Computed values

An I atom (in HfI3; bonded to Hf; accepting 2 H bonds from O; one of 3 alike) of the adsorbed product of the step O-H* + HfI4 → O-HfI3* + HI on hydroxylated α-Al2O3(0001), with 15.3 bridging OH per nm² (coverage 0.73 per nm²) was studied in PBEsol ΔSCF on r2SCAN+rVV10 geometries (remark: not checked against measurements; the product may have lower forms), where its core-level I 3d5/2 binding-energy shift (relative to I bonded to Hf in gaseous HfI4) equals -2.99 eV.